crystal  space group  theory  refractive index (RI)  Δn  observed
sulvanite-type Cu3TaTe4  -  r²SCAN, of the electrons alone  2.905  0.000  -
Na2MgSiS4  C2, #5  r²SCAN, of the electrons alone, at long wavelengths  1.931  0.025  -
NaGaS2  Pna21  r²SCAN, of the electrons alone, at long wavelengths  2.058  0.001  -
Na4Ti3OsO12  Pc, #7  r²SCAN, of the electrons alone, at long wavelengths  2.958  0.024  -
RbNaSiO3  P21  r²SCAN, of the electrons alone, at long wavelengths  1.590  0.016  -
KNbB2O6  Cm, #8  r²SCAN, of the electrons alone, at long wavelengths  1.757  0.114  -
AcTaO4  Cmc2_1, #36  r²SCAN, of the electrons alone, at long wavelengths  2.127  0.067  -
RbBF4  I41/amd  r²SCAN, of the electrons alone, at long wavelengths  1.363  0.003  RbBF4 (Pnma): refractive index 1.333 (at 589 nm)